DFT results

ZrO2(-111) (monoclinic, hydroxylated, bridging OH at 4.5 nm⁻²), surface Zr atom (bonded to 6 O, and to O of the adsorbate; 1.7 Å below the adsorbate-free surface's top heavy atom; one of 2 alike) beside the adsorbed product of the step OH* + CF3COOH → O2CCF3* + H2O, coverage 0.75 × 10¹⁴ cm⁻² by r²SCAN+rVV10 (remark: the product may have lower forms) => shortest Zr–O bond length 2.07 Å, longest Zr–O bond length 2.23 Å, Zr(surface)-O(adsorbate) bond distance 2.27 Å